Ni/Si-terminated NiSi(111) with one Si atom 4.9 Å below the surface replaced by B, lattice parameters b < a < c; BEEF-vdW on rescaled rev-vdW-DF2 geometries (remark: the same calculation in rev-vdW-DF2 missed its lab check on pure metals); substitution energy (B taken from gaseous BH3 minus 3/2 H2, Si returned to solid Si): 0.46 eV
Zn in place of one Mo atom 3.1 Å below the Si-terminated tetragonal MoSi2(112) surface; BEEF-vdW on rescaled rev-vdW-DF2 geometries (remark: the same calculation in rev-vdW-DF2 missed its lab check on pure metals); substitution energy (Zn taken from solid Zn, Mo returned to solid Mo): 3.04 eV; segregation energy (from the like site 5.0 Å deep, negative if this site is favored): -0.43 eV
one tantalum atom incorporated in delta-phase Ni2Si at the silicon lattice site 3.1 Å below the (100) surface terminated by nickel, lattice parameters b < a < c; r2SCAN+rVV10 on rescaled rev-vdW-DF2 geometries (remark: the same calculation in rev-vdW-DF2 missed its lab check on pure metals; the clean slab may be magnetic); substitution energy (Ta taken from solid Ta, Si returned to solid Si): 1.75 eV
Cl in place of one N atom 2.1 Å below the TiN(100) surface; BEEF-vdW on rescaled rev-vdW-DF2 geometries (remark: the same calculation in rev-vdW-DF2 missed its lab check on pure metals); substitution energy (Cl taken from gaseous HCl minus ½ H2, N returned to gaseous NH3 minus 3/2 H2): 4.94 eV; segregation energy (from the like site 4.3 Å deep, negative if this site is favored): 0.58 eV
Sb in place of one Si atom in the top plane of the Si-terminated PtSi(011) surface, axes b < a < c; RPBE on rescaled rev-vdW-DF2 geometries (remark: the same calculation in rev-vdW-DF2 missed its lab check on pure metals); substitution energy (Sb taken from gaseous SbH3 minus 3/2 H2, Si returned to solid Si): -1.56 eV; segregation energy (from the like site 5.1 Å deep, negative if this site is favored): -2.09 eV
Si-terminated C54-TiSi2(111) with one Ti atom 4.7 Å below the surface replaced by Pt, a < b < c setting; RPBE on rescaled rev-vdW-DF2 geometries (remark: the same calculation in rev-vdW-DF2 missed its lab check on pure metals; the clean surface is partly reconstructed); substitution energy (Pt taken from solid Pt, Ti returned to solid Ti): 1.34 eV
Al/Co-terminated CoAl(110) with one Co atom 2.1 Å below the surface replaced by Ga; BEEF-vdW on rescaled rev-vdW-DF2 geometries (remark: the same calculation in rev-vdW-DF2 missed its lab check on pure metals; run without spin, though it may be magnetic; metastable, as a structure with a displaced host atom lies lower); substitution energy (Ga taken from gaseous GaH3 minus 3/2 H2, Co returned to ferromagnetic solid Co): -0.04 eV; segregation energy (from the like site 4.1 Å deep, negative if this site is favored): -0.79 eV
P substituting for one Si atom at a depth of 6.1 Å in Si-terminated CoSi2(111); RPBE on rescaled rev-vdW-DF2 geometries (remark: the same calculation in rev-vdW-DF2 missed its lab check on pure metals; the thin clean slab is slightly more stable with its upper planes slid); substitution energy (P taken from gaseous PH3 minus 3/2 H2, Si returned to solid Si): 0.26 eV
B in place of one Mo atom 4.4 Å below the Mo(110) surface; BEEF-vdW on rescaled rev-vdW-DF2 geometries (remark: the same calculation in rev-vdW-DF2 missed its lab check on pure metals); substitution energy (B taken from gaseous BH3 minus 3/2 H2, Mo returned to solid Mo): 1.04 eV
substitutional P at a site 2.4 Å below the Al(111) surface; rev-vdW-DF2 (remark: this method missed its lab check on pure metals); substitution energy (P taken from gaseous PH3 minus 3/2 H2, Al returned to solid Al): 0.07 eV; segregation energy (from the like site 4.7 Å deep, negative if this site is favored): -0.01 eV
substitutional Sb at a site 1.2 Å below the Cu(110) surface, optimized geometry has Sb off its nominal site; BEEF-vdW on rescaled rev-vdW-DF2 geometries (remark: the same calculation in rev-vdW-DF2 missed its lab check on pure metals); substitution energy (Sb taken from gaseous SbH3 minus 3/2 H2, Cu returned to solid Cu): -1.61 eV; segregation energy (from the like site 3.7 Å deep, negative if this site is favored): -0.89 eV
Si-terminated tetragonal WSi2(112) surface with one Si atom at 4.4 Å depth replaced by Mg; r2SCAN+rVV10 on rescaled rev-vdW-DF2 geometries (remark: the same calculation in rev-vdW-DF2 missed its lab check on pure metals); substitution energy (Mg taken from solid Mg, Si returned to solid Si): 1.47 eV
As in place of one Rh atom 5.2 Å below the Rh(110) surface; rev-vdW-DF2 (remark: this method missed its lab check on pure metals); substitution energy (As taken from gaseous AsH3 minus 3/2 H2, Rh returned to solid Rh): -0.94 eV
single substitutional Sb impurity in the surface plane of Pd(111); RPBE on rescaled rev-vdW-DF2 geometries (remark: the same calculation in rev-vdW-DF2 missed its lab check on pure metals); substitution energy (Sb taken from gaseous SbH3 minus 3/2 H2, Pd returned to solid Pd): -3.41 eV; segregation energy (from the like site 4.5 Å deep, negative if this site is favored): -0.48 eV
Cu on Ta's site in amorphous Ta50Si20N30, mean over sites; RPBE on r2SCAN geometries (remark: not checked against measurements; a learned potential made the glass); substitution energy (against bulk Cu and bulk Ta): 1.53 eV
O substituting for one Ir atom 0.7 Å beneath the stepped Ir(211) surface, optimized geometry has O off its nominal site; BEEF-vdW on rescaled rev-vdW-DF2 geometries (remark: the same calculation in rev-vdW-DF2 missed its lab check on pure metals; metastable, as the impurity lies over 1 eV lower away from the site); substitution energy (O taken from gaseous H2O minus H2, Ir returned to solid Ir): 2.04 eV; segregation energy (from the like site 4.6 Å deep, negative if this site is favored): -2.16 eV